Computed values

We ran r2SCAN on r2SCAN+rVV10 geometries on a Pca2_1 Hf0.5Zr0.5O2 (001) slab in vacuum (6 cation layers) (polar axis c, Hf and Zr in alternate planes, 1×2 cell, with 2 × (OH⁻ added on the positive face and H⁺ added on the negative face), doped with 1 Ce for Hf per 53 Å² cell, dopants in the outermost cation layer at the polarization's negative face) (remark: the same calculation in r2SCAN+rVV10 missed its lab check) and found that its ΔE_seg(Ce) relative to the middle of the film, < 0 if favorable is -0.970 eV per Ce.